ωB97X-D3(BJ) predicts that gaseous (CH2SiH2)3⁺ (doublet, cation of: 1,3,5-trisilacyclohexane) has a minimum Hirshfeld spin population of an individual SiH2 moiety of 0.00 and a maximum Hirshfeld spin on an individual SiH2 fragment of 0.24.